{"formula": "monoclinic ZrO2", "case": "Ru_Zr center, charge +2, spin 1, about C1 symmetry", "xc": "PBEsol on HSE06 geometries", "remark": "the ground state is unsure", "summed spin population Σρ(O) [electrons]": 0.80, "summed spin population Σρ(Ru) [electrons]": 1.17, "summed spin population Σρ(Zr) [electrons]": 0.03}